Simulation summary

Task: estimate the DFT-r2SCAN result for ordered Sn$_{0.5}$Ge$_{0.5}$I$_2$ in P2$_1$/m.
Answer: r2SCAN-calculated average conduction-band effective mass parallel to the layers 0.18 m_0

Q: What does DFT-r2SCAN give for ordered Hg$_{0.5}$Zn$_{0.5}$I$_2$ in Pban?
A: The r2SCAN-calculated average conduction-band effective mass parallel to the layers is 0.24 m_0.

Q: What does derived from a calculation of effective masses (r2SCAN on HSE06+D3's structure, without spin-orbit coupling) give for Cd$_3$ZrSe$_2$Cl$_6$ in P2?
A: The r2SCAN-calculated average conduction-band effective mass parallel to the layers is 0.27 m_0.

Q: What does derived from a calculation of effective masses (r2SCAN on HSE06+D3's structure, without spin-orbit coupling) give for Sn$_2$SeBr$_2$ in R$\bar{3}$m?
A: The r2SCAN-calculated average conduction-band effective mass parallel to the layers is 0.23 m_0.

Q: What does derived from a calculation of effective masses (r2SCAN on HSE06+D3's structure, without spin-orbit coupling) give for HgGa$_2$Se$_4$ in C2/m?
A: The r2SCAN-calculated average conduction-band effective mass parallel to the layers is 0.14 m_0.

Q: What does derived from a calculation of effective masses (r2SCAN on HSE06+D3's structure, without spin-orbit coupling) give for GaSeBr in Pnma?
A: The r2SCAN-calculated average conduction-band effective mass parallel to the layers is 0.29 m_0.

Task: estimate the derived from a calculation of effective masses (r2SCAN on HSE06+D3's structure, without spin-orbit coupling) result for 3R-MoS2 in R3m.
Answer: r2SCAN-calculated average conduction-band effective mass parallel to the layers 0.69 m_0

Task: estimate the DFT-r2SCAN result for α-GeSe in Pnma.
Answer: r2SCAN-calculated average conduction-band effective mass parallel to the layers 1.45 m_0